Computed values

With LAK on r2SCAN geometries, we obtain for an O atom (neighbours Ga at 1.83 Å (which has 4 O), Ga at 1.90 Å (3 O), In at 2.22 Å (6 O); 3.27 Å from the defect) at an O vacancy holding one H (charge 0; as H on metal; the missing O was bonded to 1 In, 1 Ga and 1 Zn; nearest metals Ga at 1.8 Å, Zn at 2.2 Å, In at 2.5 Å, Zn at 3.2 Å and Ga at 3.2 Å) in a-InGaZnO (In:Ga:Zn = 1:2:1) (remark: a learned potential made the glass; this form is never the stable one in HSE06) a s-orbital spin population in the atom's PAW sphere of 0.010 electrons and a p-electron spin moment of the atom within its PAW sphere of 0.058 electrons. Calculations on an O atom (bonded to 3 In and 1 Ga at 2.10 to 2.21 Å) (the higher in coupling of 2 such) in amorphous In-Ga oxide (In:Ga = 3:1) (defect-free, quenched sample 8) with r2SCAN with semicore states (remark: such values missed their lab check; a learned potential made the glass) yield a ¹⁷O quadrupolar coupling constant C_Q of 1.93 MHz. Calculations on the reaction O-H* + Ti(OiPr)4 → O-Ti(OiPr)3* + iPrOH (first ligand exchange) on chlorinated α-Al2O3(0001), with 5.1 terminal Cl and 5.1 bridging OH per nm² (1.37 nm² cell) with r2SCAN+rVV10 yield a length of the newly formed Ti-O bond in the product of 2.12 Å. With BEEF-vdW on rev-vdW-DF2 geometries, we obtain for an ordered monolayer of the amine C18H39N (R-NH2 → RNH2*, R = octadecyl) on unfunctionalized MgO(100) (remark: not checked against measurements; a small difference, which magnifies errors) a ΔE per added molecule (3.25 → 3.79 molecules/nm², ΔE < 0 favorable) of -0.8 eV and a ΔE per added molecule (3.79 → 4.55 molecules/nm², ΔE < 0 favorable) of -1.9 eV. Calculations on ruthenium grain boundary diffusion in fcc rhodium at the Σ9 (221)[11̄0] symmetric tilt GB with PBEsol (remark: the same calculation in r2SCAN missed its lab check; not relaxed in its magnetic state) yield a change in diffusion activation energy from bulk to boundary (direction of lowest activation energy) of -1.81 eV and an activation enthalpy of s·δ·D_gb relative to volume diffusion, lowest-energy direction of -1.86 eV. With RPBE//r2SCAN+rVV10, we obtain for the etch step H2O2(g) → H2O (near the surface, with no covalent bond to it) + O (on the site's neighbour Si and a further Si), with the surface's Si-Si and As-Si parted (the first reaction of H2O2 near the Si-Si back bond of (*Si)2(*SiH)SiH; doped with As; As in place of a subsurface Si, two bonds from the site) on Si(100)-(2×1), with one H on each dimer atom (1.18 nm² cell) (remark: not checked against measurements; a state is metallic, and so sensitive to the k-mesh; for very heavy doping, and the dopant's effect is uncertain by about 0.1 eV) a ΔE (separated reactants → product) of -3.56 eV. Calculations on the aqueous cleavage of the Si-O bond of Si(CH₂OH)(OH)₂-OSiH₃ (a cluster model of a low-k film or a silane's monolayer) by HF (3 further explicit waters, etchant at 1 mol/L, associative path) with PBE0-D3(BJ)/SMD//B3LYP-D4 (remark: this method missed its lab check) yield a ΔG‡(25 °C, largest rise from reactants or any earlier minimum) of 49.6 kJ mol⁻¹ and a base-10 logarithm of the per-bond Eyring rate in s⁻¹ at 25 °C and an etchant concentration of 1 mol L⁻¹ of 4.1. With r2SCAN+rVV10, we obtain for the reaction H2O(g) + H* → OH* + H2(g) (exchange with a surface group; the molecule's H atom bonds to the surface group's H atom, and the rest of the molecule stays on the surface) at a surface In atom on InN(0001) with adsorbed H (H on three top atoms in four, 1.30 nm² cell) a Bader charge on the reacting In atom in the transition state of 1.53 e and a Bader charge on the reacting O atom in the transition state of -1.22 e. Calculations on the dissociation of adsorbed (CH₃)₃CNH₂ into adsorbed (CH₃)₃CNH and H on Mo(110) at an EtCp precoverage of 2.3 nm⁻² (1.75 nm² cell) with rev-vdW-DF2 yield a N-H bond length in the transition state (breaking bond) of 1.38 Å, a rigid-slab imaginary frequency at the first-order saddle point, given as a positive number of 1314 1/cm, a net charge on the adsorbate at the saddle point (Bader partitioning) of -0.35 e and a ZPE correction to E_a,fwd of -0.19 eV. Calculations on an O atom (bonded to 4 In; 2.67 Å from the defect) at an O vacancy (charge 0; the missing O was bonded to 3 In; nearest metals In at 2.3 Å, In at 2.3 Å, In at 2.4 Å, In at 2.8 Å and In at 3.2 Å) in a-InZnO (In:Zn = 5:1) with r2SCAN (remark: not checked against measurements; a learned potential made the glass; with the core hole its sign may differ) yield an initial-state O 1s core-level shift (CLS) from the mean O binding energy in the defect-free film of 0.34 eV and an initial-state contribution to the O 1s binding energy shift, referenced to the same atom with no defect present of 0.27 eV. Calculations on a complex of a La dopant on a Zr site and a W dopant on a Hf site (La_Zr–W_Hf) in hafnium zirconate (Pc) (an ordered alloy, in its lowest form at each charge) with HSE06 (remark: the supercell may bias an open shell's anisotropy; not checked against measurements) yield a dΔE_f/dε for (001) in-plane biaxial strain (positive in tension), q = -1, ε_F = 0 at the VBM of -191 meV/% and a ∂E_form/∂ε for [100] uniaxial loading with free lateral relaxation, tensile strain positive, charge -1, Fermi energy at the VBM of -28 meV/%. Calculations on the reaction CH* → C* + H* on Si-terminated tetragonal WSi2(112) precovered with 4.8 Cl per nm² (1.24 nm² cell) with rev-vdW-DF2 (remark: the surface itself rearranges) yield a C-H bond length in the transition state (breaking bond) of 1.87 Å, a rigid-slab imaginary frequency at the first-order saddle point, given as a positive number of 643 1/cm, a net charge on the adsorbate at the saddle point (Bader partitioning) of -2.04 e and a ZPE correction to E_a,fwd of -0.15 eV.